PET-OMAD-S (machine-learned potential) run on Cs2PdSe2 in No. 71 finished: bulk modulus = 27 GPa
PET-OMat-S (machine-learned potential) run on MgGeN2 in R3m finished: bulk modulus = 125 GPa
SevenNet-0 (machine-learned potential) run on Ca2TaNbO7 in No. 8 finished: bulk modulus = 84 GPa
PET-OMat-S (machine-learned potential) run on ordered ZnGaSnSb2.5As0.5 in No. 5 finished: bulk modulus = 42 GPa
PBEsol run on B2 MgTl in Pm-3m finished: bulk modulus = 40 GPa
SevenNet-l3i5 (machine-learned potential) run on MgCdCu2O4 in R3m finished: bulk modulus = 111 GPa
PBEsol run on TaV3Ga4 in No. 8 finished: bulk modulus = 162 GPa
PBEsol run on Mg6S2Te3Se in No. 1 finished: bulk modulus = 44 GPa
PBEsol run on SrPdGa3 in No. 107 finished: bulk modulus = 72 GPa
LDA run on Pt2AgIn in No. 123 finished: bulk modulus = 207 GPa
PBEsol run on ZrTiMoPd in No. 216 finished: bulk modulus = 175 GPa
PBEsol run on Ti2Cr2C3 in No. 12 finished: bulk modulus = 224 GPa
PBEsol run on Ba2InBiO6 in No. 225 finished: bulk modulus = 127 GPa
PBEsol run on Ga4NSbPAs in No. 82 finished: bulk modulus = 84 GPa
PBEsol run on FePtNi2 in No. 123 finished: bulk modulus = 235 GPa
rVV10 run on CrAlSe3 in No. 36 finished: bulk modulus = 40 GPa
Stillinger-Weber (force field) run on ordered Cd0.25Hg0.25Zn0.5Se in No. 82 finished: bulk modulus = 59 GPa
PBEsol run on PdBaAs in No. 187, on the lattice of LiBaAs finished: bulk modulus = 54 GPa
PET-OMat-S (machine-learned potential) run on Na3Eu2BiS6 in No. 12 finished: bulk modulus = 41 GPa
MACE-MPA-0 (machine-learned potential) run on BeCdSn2Sb3As in No. 8 finished: bulk modulus = 48 GPa
PBEsol run on Nb3Ru4Al in No. 139 finished: bulk modulus = 251 GPa
PET-OMAD-S (machine-learned potential) run on Hf3Nb3Au2 in R32 finished: bulk modulus = 151 GPa
MACE-MPA-0 (machine-learned potential) run on RbKLiAs in No. 11 finished: bulk modulus = 15 GPa
GFN1-xTB (tight binding) run on BAl4As5 in No. 82 finished: bulk modulus = 78 GPa